Calculated properties

Q: What does r2SCAN+SOC give for the (101) surface of Ca₂Rh [I4/mcm] (4.6 Å thick layer)?
A: The electronic DOS in a window of about ±0.2 eV centered on the Fermi energy is 0.600 states/eV per atom.

Q: What does hybrid DFT (HSE06) give for the (11-20) surface of NbRuGe [P-6m2] (4.2 Å film) (remark: doubtful)?
A: The electronic DOS in a window of about ±0.2 eV centered on the Fermi energy is 0.660 states/eV per atom.

Q: What does hybrid DFT (HSE06) give for Sc substituting for Y (6-fold site) in YNi3Ga2 [P6/mmm] (1 in 6)?
A: The electronic DOS in a window of about ±0.4 eV centered on the Fermi energy is 0.402 states/eV per atom.

Q: What does DFT (PBEsol) give for Cd substituting for In in Mg6RhIn2 [P31m] (1 in 12)?
A: The substitutional energy is 0.13 eV.

Q: What does vdW-DF-cx give for AgAuBaF₁₂ [Pmm2]?
A: The V/N is 16.0 Å3/atom.

Q: What does DD-RSH-CAM give for the neutral point defect Sr_Mn in F₂MnS₂Sr₂ [P4̄m2] (28-atom supercell)?
A: The calculated maximum gap around the Fermi energy is 4.690 eV, the calculated ε(lowest unoccupied) − ε(highest occupied) is 4.690 eV, the total magnetization of the cell is 5 μB and the highest spin magnetic moment among all atomic sites is 4.458 μB.

Task: estimate the DFT (r2SCAN) result for the neutral point defect Vac_Mo (next to 6 Mo and 2 Ti) in Mo₃Ti [Cmmm] (36-atom supercell).
Answer: avg. 1NN radial relaxation around the defect (+ outward, − inward) -0.053 Å and maximum atomic displacement in the host lattice 0.137 Å

Task: estimate the DFT (PBEsol) result for the (100) surface of AlGe₂Pd₇ [I4/mmm] (8.0 Å thick layer).
Answer: work function Φ 4.76 eV